Simulation summary

formula & space group & system & method & remark & result & measured \\
\hline
wurtzite boron phosphide & P6$_{3}$mc, No. 186 & Si-on-P substitution, 1 in 18 & DFT-PBE & - & lattice constant a 3.201 Å; lattice constant c 5.321 Å; mean distance from the doped site to its 4 nearest neighbours 2.023 Å; change in volume per atom 0.324 % & - \\
SbIn$_{2}$Bi$_{3}$ & P$\bar{6}$m2, No. 187 & Ge-on-In substitution, 1 in 8 & DFT-PBE & - & lattice constant a 4.288 Å; lattice constant c 12.04 Å; mean distance from the doped site to its 6 nearest neighbours 3.024 Å; change in volume per atom -1.273 % & - \\
SnHf$_{2}$SiO$_{8}$ & Immm, No. 71 & - & DFT-PBE & - & lattice constant a 6.207 Å; lattice constant b 6.656 Å; lattice constant c 6.662 Å; density 7.624 g/cm³; mean distance to the nearest neighbour 1.924 Å; mean distance from Si to its 6 nearest neighbours 1.860 Å & - \\
pyrite-type CdS2 & Pa-3 & - & DFT-r2SCAN & - & lattice constant a 6.349 Å & a = 6.303 Å (pyrite) \\
C14 Laves phase Co$_{2}$Ta & - & - & DFT-PBEsol & - & lattice constant a 4.694 Å; lattice constant c 7.659 Å & a = 4.797, c = 7.827 Å (α, MgZn2 type, X-ray diffraction) \\
ZnMgTe$_{2}$ & R3m, No. 160 & - & DFT-r2SCAN & - & lattice constant a 4.436 Å; lattice constant c 21.90 Å; density 4.604 g/cm³; mean distance to the nearest neighbour 2.688 Å; shortest distance between two atoms 2.652 Å & - \\
rutile titanium dioxide & - & - & DFT (LDA) & - & lattice constant a 4.548 Å; lattice constant c 2.917 Å; density 4.396 g/cm³; mean distance to the nearest neighbour 1.928 Å; shortest distance between two atoms 1.928 Å & a = 4.585, c = 2.953 Å (rutile), density 4.17 g/cm³ (rutile) \\
WVSi$_{4}$ & C2/m, No. 12 & - & DFT-PBE & - & lattice constant a 8.472 Å; lattice constant b 3.199 Å; lattice constant c 6.366 Å; density 7.208 g/cm³; mean distance to the nearest neighbour 2.582 Å; β of the conventional cell 112.1 ° & - \\
NbTaK$_{2}$O$_{6}$ & Pm, No. 6 & - & DFT-PBEsol & - & lattice constant a 4.003 Å; lattice constant b 3.976 Å; lattice constant c 8.000 Å & - \\
LiAlW2O8 & P2 & - & DFT-PBE & - & lattice constant a 4.588 Å; lattice constant b 5.655 Å; lattice constant c 4.899 Å & - \\
Ga$_{4}$Sb$_{3}$Bi & Pmm2, No. 25 & - & DFT-PBEsol & - & lattice constant a 4.366 Å; lattice constant b 8.749 Å; lattice constant c 6.142 Å; density 6.037 g/cm³; mean distance to the nearest neighbour 2.659 Å; mean distance from Ga to its 4 nearest neighbours 2.671 Å & - \\
SnPbSTe & R3m, No. 160 & As-on-Te substitution, 1 in 7 & DFT-PBE & - & lattice constant a 4.358 Å; lattice constant c 21.40 Å; mean distance from the doped site to its 6 nearest neighbours 2.995 Å; change in volume per atom -3.884 % & - \\
cubic perovskite calcium stannate & - & K-on-Ca substitution, 1 in 8 & DFT-PBE & - & lattice constant a 4.072 Å; mean distance from the doped site to its 12 nearest neighbours 3.010 Å; change in volume per atom 0.648 % & - \\
Mo$_{5}$Ta & Cmmm, No. 65 & Pb-on-Mo substitution (next to 4 Mo and 4 Ta), 10% Pb & DFT-r2SCAN & - & lattice constant a 4.573 Å; lattice constant b 13.57 Å; lattice constant c 3.214 Å; mean distance from the doped site to its 8 nearest neighbours 2.831 Å; change in volume per atom 3.701 % & - \\
SrBaS$_{2}$O$_{6}$ & Pm, No. 6 & Bi-on-S substitution (site 2 of 2), 25% Bi & DFT (LDA) & doubtful & lattice constant a 4.397 Å; mean distance from the doped site to its 3 nearest neighbours 2.044 Å & - \\
RuO2 & P42/mnm & Al substituting for Ru, 1 in 8 & DFT-PBEsol & - & lattice constant a 4.465 Å; lattice constant c 3.050 Å; mean distance from the doped site to its 6 nearest neighbours 1.902 Å; change in volume per atom -1.498 % & - \\
NbWSe4 & Cm & - & PBE+D3(BJ) & - & lattice constant a 12.60 Å; lattice constant b 3.357 Å; lattice constant c 5.815 Å; density 8.103 g/cm³; mean distance to the nearest neighbour 2.545 Å; β of the conventional cell 98.95 ° & - \\
MoRe$_{3}$O$_{12}$ & Im$\bar{3}$m, No. 229 & - & DFT (LDA) & - & lattice constant a 7.508 Å & - \\
cubic cesium calcium chloride & - & Na-on-Ca substitution, 1 in 7 & DFT (LDA) & - & lattice constant a 5.237 Å; mean distance from the doped site to its 6 nearest neighbours 2.624 Å; change in volume per atom -0.399 % & - \\
chromium trioxide & Ama2, No. 40 & Nb-on-Cr substitution, 1 in 8 & PBE+D3(BJ) & - & lattice constant a 5.842 Å; lattice constant b 8.624 Å; lattice constant c 4.713 Å; mean distance from the doped site to its 4 nearest neighbours 1.869 Å; change in volume per atom 0.806 % & - \\
InGa4P3As2 & Cm & - & DFT-PBEsol & - & lattice constant a 13.16 Å; lattice constant b 3.957 Å; lattice constant c 9.724 Å; density 4.793 g/cm³; mean distance to the nearest neighbour 2.398 Å; β of the conventional cell 119.4 ° & - \\
SnSi$_{7}$ & R3, No. 146 & Ga-on-Sn substitution, 1 in 4 & DFT-PBE & - & lattice constant a 9.687 Å; lattice constant c 5.796 Å; mean distance from the doped site to its 4 nearest neighbours 2.464 Å; change in volume per atom -1.417 % & - \\
titanium monosilicide & Cmmm, No. 65 & Nb-on-Ti substitution, 25% Nb & DFT-PBEsol & - & lattice constant a 3.565 Å; lattice constant b 4.283 Å; lattice constant c 3.789 Å; mean distance from the doped site to its 12 nearest neighbours 2.749 Å; change in volume per atom 2.471 % & - \\
Si5GeN8 & Pm & S substituting for N (site 1 of 8), 1 in 16 & DFT-PBE & - & lattice constant a 7.772 Å; lattice constant b 2.950 Å; lattice constant c 7.851 Å; mean distance from the doped site to its 3 nearest neighbours 2.321 Å; change in volume per atom 2.879 % & - \\
bcc Fe & Im-3m & Mn substituting for Fe, 1 in 32 & DFT-PBE & - & lattice constant a 2.830 Å; mean distance from the doped site to its 8 nearest neighbours 2.438 Å; change in volume per atom -0.031 % & - \\
Ni$_{2}$LuGe$_{2}$ & I4/mmm, No. 139 & - & DFT-PBE & - & lattice constant a 4.031 Å; lattice constant c 9.770 Å; density 9.156 g/cm³; mean distance to the nearest neighbour 2.499 Å; shortest distance between two atoms 2.346 Å & - \\
Nb$_{2}$AsP & Imm2, No. 44 & Si-on-As substitution, 1 in 9 & DFT-PBE & - & lattice constant a 3.385 Å; lattice constant b 3.434 Å; lattice constant c 11.57 Å; mean distance from the doped site to its 6 nearest neighbours 2.605 Å; change in volume per atom -0.237 % & - \\
Mo$_{2}$SSe$_{3}$ & P$\bar{6}$m2, No. 187 & Cl-on-S substitution, 1 in 6 & PBE+D3(BJ) & - & lattice constant a 3.252 Å; lattice constant c 25.13 Å; mean distance from the doped site to its 3 nearest neighbours 2.529 Å; change in volume per atom 0.545 % & - \\
Ti$_{4}$HfN$_{5}$ & R$\bar{3}$m, No. 166 & S-on-N substitution (site 3 of 3), 20% S & DFT-r2SCAN & - & lattice constant a 3.084 Å; lattice constant c 39.91 Å; mean distance from the doped site to its 6 nearest neighbours 2.571 Å; change in volume per atom 10.36 % & - \\
Fe3Co5Pt2 & P4/mmm & - & DFT-PBE & - & lattice constant a 2.799 Å; lattice constant c 15.71 Å & - \\
GaAlP2 & R3m & - & DFT-PBE & - & lattice constant a 3.893 Å; lattice constant c 19.07 Å; density 3.157 g/cm³; mean distance to the nearest neighbour 2.382 Å; mean distance from Ga to its 4 nearest neighbours 2.387 Å & - \\
strontium digallide & P6/mmm, No. 191 & Ba-on-Sr substitution, 1 in 8 & DFT-r2SCAN & - & lattice constant a 4.316 Å; lattice constant c 4.861 Å; mean distance from the doped site to its 12 nearest neighbours 3.508 Å; change in volume per atom 1.702 % & - \\